Computed values

Compound & System & Functional & Result \\
\hline
TS of the ligand exchange In(CH3)3(g) + BBr3(g) → In(CH3)2Br(g) + BBr2CH3(g) & singlet pathway & ωB97X-D3(BJ) & B-C distance (forming bond) 2.51 Å; MBO of the forming B–C bond 0.27 \\
gas-phase ligand exchange between B(CH2CH3)2(CH3) and Zn(C2H5)2 to form B(CH2CH3)3 and Zn(C2H5)(CH3) & - & ωB97X-D3(BJ) & B-C bond length in the first product (bond formed by the reaction) 1.58 Å; MBO(B–C) for the new bond in the first product 1.12; net atomic charge of B in the first product by Hirshfeld partitioning 0.19 e; Zn-C distance (new bond, second product) 1.94 Å; Mayer bond index for the Zn-C bond formed in the second product 1.01; Hirshfeld charge on Zn in the second product 0.48 e \\